Computed values

transition-state theory on rev-vdW-DF2//r2SCAN+rVV10 gives the reaction O-H* + Ru(dmpd)2 → O-Ru(dmpd)* + Hdmpd (Ru(dmpd)2 = bis(2,4-dimethylpentadienyl)ruthenium) at a full inhibitor layer of bis(dimethylamino)dimethylsilane (bound by SiMe2(NMe2)2 + H* → SiC4H12N* + C2H7N; 2.1 per nm²), less one molecule per cell, on non-crystalline SiO2 with 4.1 surface OH groups per square nanometer (1.45 nm² cell, gas at 10 Pa) (remark: not checked against measurements; one patch of a glass that a learned potential made; the reference layer relaxed to a lower form; the slab has a lower form; with estimated vibrations) an Arrhenius Ea of the reaction from the adsorbed state at 250 °C of 1.34 eV, a log10[k(250 °C)/s⁻¹] for the adsorbed precursor state reacting of 0.8, a log10 of the reverse rate constant in s⁻¹ at 250 °C of 4.6, an Arrhenius activation energy for product desorption into the gas phase at 250 °C of 1.26 eV, a 250 °C desorption rate constant of the gaseous product, as log10(k/s⁻¹) of 7.5 and a base-10 logarithm of the reactive sticking coefficient, 250 °C of -12.3.
transition-state theory on optB88-vdW//r2SCAN+rVV10 predicts that the reaction BuSH → SBu* + H* (by S-H scission; BuSH = butanethiol) on clean Cu(110) (1.08 nm² cell, gas at 10 Pa) (remark: r2SCAN+rVV10 missed its lab check on sticking probabilities) has an Arrhenius Ea of the reaction from the adsorbed state at 250 °C of 0.25 eV, a log10[k(250 °C)/s⁻¹] for the adsorbed precursor state reacting of 10.7, a log10 of the reverse rate constant in s⁻¹ at 250 °C of 3.7 and a base-10 logarithm of the reactive sticking coefficient, 250 °C of 0.0.
transition-state theory on r2SCAN+rVV10 predicts that the reaction BuSH → SBu* + H* (by S-H scission, opening one of the surface's Si-Ge bonds; BuSH = butanethiol) on Si0.5Ge0.5(100), with OH on each dimer's Si and H on its Ge, on alternate sides of the row (1.22 nm² cell, gas at 10 Pa) (remark: this method missed its lab check on sticking probabilities; one random arrangement of the alloy) has an Arrhenius Ea of the reaction from the adsorbed state at 250 °C of 1.23 eV, a log10 of the pre-exponential factor for the reaction from the adsorbed state in s⁻¹ at 250 °C of 12.1, a log10[k(250 °C)/s⁻¹] for the adsorbed precursor state reacting of 0.3, a log10 of the reverse rate constant in s⁻¹ at 250 °C of -0.7 and a log10 of the gross forward rate per site in s⁻¹ at 250 °C, not corrected for the reverse reaction of -7.1.
transition-state theory on r2SCAN+rVV10 gives the reaction O-H* + Ru(tmm)(CO)3 → O-Ru(CO)3(tmm·H)* (Ru(tmm)(CO)3 = tricarbonyl(trimethylenemethane)ruthenium) at a full inhibitor layer of (dimethylamino)trimethylsilane (bound by SiMe3(NMe2) + H* → SiC3H9* + C2H7N; 3.4 per nm²) on non-crystalline InGaZnO4 with 6.9 surface OH groups per square nanometer (1.16 nm² cell, gas at 10 Pa) (remark: not checked against measurements; a surface atom is drawn up, over an unknown barrier; from a constrained structure, not a true saddle; one patch of a glass that a learned potential made; the slab has a lower form; with estimated vibrations) an Arrhenius Ea of the reaction from the adsorbed state at 250 °C of 3.30 eV, a log10 of the pre-exponential factor for the reaction from the adsorbed state in s⁻¹ at 250 °C of 12.9, a log10[k(250 °C)/s⁻¹] for the adsorbed precursor state reacting of -18.9 and a base-10 logarithm of the reactive sticking coefficient, 250 °C of -33.6.